First-principles data

At the DFT (PBEsol) level, Ni on Al's site at the 1/2⟨110⟩ 60° dislocation in Al (space group Fm-3m) (Burgers vector 1/2⟨110⟩, line along ⟨110⟩, glide plane (111), one defect per 8.5 Å of line) shows a shortest interatomic distance to Ni at the core of 2.56 Å, a net charge of Ni at the dislocation core from Löwdin population analysis of 0.60 e, a distance of the lowest-energy site from the dislocation core centre of 2.9 Å and a Voronoi excess volume of its most favourable core site before segregation of -2.3 %.

At the hybrid DFT (HSE06) level, a Ti–Y defect pair (Ti$_{\mathrm{Hf}}$–Y$_{\mathrm{Hf}}$) in polar orthorhombic HfO$_2$ (space group Pca2$_1$, no. 29) (charge 0, spin 1/2, about C1 symmetry, nucleus: Hf with 7 O at 2.08 to 2.20 Å, 2.13 Å from the atom with the most spin) (remark: hardly checked against measurements for such a metal; a lower, rearranged state exists; the electron may be partly the host's own; the isotropic part lacks core polarization) shows an isotropic hyperfine coupling constant of ¹⁷⁷Hf of -16.9 MHz and a ¹⁷⁷Hf dipolar HFC A$_{dip}$ (A∥ = A$_{iso}$ + 2A_dip) of -0.53 MHz.

At the ωB97M-V/SMD//B3LYP-D4 level, the second transition state in the aqueous cleavage of the Si-O bond of Si(OH)F2-OH by water (3 further explicit waters, in pure water, associative path; at this point: H transfer) shows a Si(central)–O(leaving) Wiberg index of 0.69, a q$_{IAO}$(central Si) of 1.98 e and an IAO charge on the leaving O of -0.89 e.

At the PBEsol on HSE06 geometries level, a Ni-on-La substitution in hexagonal La$_2$O$_3$ (space group P-3m1, no. 164) (charge +1, spin 2, about Cs symmetry, nucleus: O with 1 Ni at 1.86 Å and 3 La at 2.52 to 2.67 Å, 1.86 Å from the atom with the most spin, mean of 2 alike) (remark: a lower, rearranged state exists) shows a ¹⁷O Fermi contact term of -9.83 MHz, an axial component of the ¹⁷O hyperfine tensor, (A∥ − A$_{iso}$)/2 of 4.04 MHz, a ¹⁷O C$_Q$ of -3.11 MHz and a local spin population from Voronoi analysis of 0.391 electrons.

According to DFT (r2SCAN), an O atom (bonded to 1 In, 1 Ga and 1 Zn; to 2 In, 1 Ga and 1 Zn without the defect; 2.81 Å from the defect) at an O vacancy holding two H (charge 0; as two H on metals; the missing O was bonded to 1 In and 2 Ga; nearest metals Ga at 2.0 Å, In at 2.1 Å, Ga at 2.5 Å, In at 3.0 Å and Ga at 3.4 Å) in amorphous In-Ga-Zn-O (In:Ga:Zn = 2:3:1) (remark: such values missed their lab check; a learned potential made the glass) has an oxygen-17 quadrupolar coupling C_Q of -3.29 MHz and an asymmetry parameter η of the electric field gradient tensor of 0.76.

At the r2SCAN + spin-orbit coupling + Boltzmann transport level, LiIr$_3$ (space group Imm2, no. 44) (remark: the same calculation in r2SCAN missed its lab check) shows a phonon-limited electrical resistivity along a at 373 K of 13.9 μΩ cm, a phonon-limited electrical resistivity along b at 373 K of 37.1 μΩ cm, a ρ$_c$(373 K), phonon-limited of 28.7 μΩ cm and an orientationally averaged phonon-limited resistivity at 373 K of 22.5 μΩ cm.

According to DD-PBE0 + transition-state theory with r2SCAN prefactors, hydrogen interstitial defect in a-In-Ti-O, In/Ti = 5/1 (155-atom supercell, sample 3) (remark: a learned potential made the glass; the activation energy is too high, to judge by measurements on In-Ga-Zn oxides) has a base-10 logarithm of the defect diffusivity in cm²/s at 100 °C in the +1 charge state of -19.2, a base-10 logarithm of the defect diffusivity in cm²/s at 200 °C in the +1 charge state of -15.5, a base-10 logarithm of the defect diffusivity in cm²/s at 300 °C in the +1 charge state of -13.2 and a base-10 logarithm of the defect diffusivity in cm²/s at 400 °C in the +1 charge state of -11.5.

At the r2SCAN+rVV10 level, Gd,F-codoped t-Hf$_{0.5}$Zr$_{0.5}$O$_2$ (P42/nmc) with 12.5% Gd on the cation sublattice and 6.25% F on the anion sublattice (stress-free, Hf$_{14}$Zr$_{14}$Gd$_4$O$_{60}$F$_4$ SQS supercell, one configuration) (remark: not checked against measurements; 4f levels left out) shows a calculated band gap (counting any defect levels) of 4.57 eV.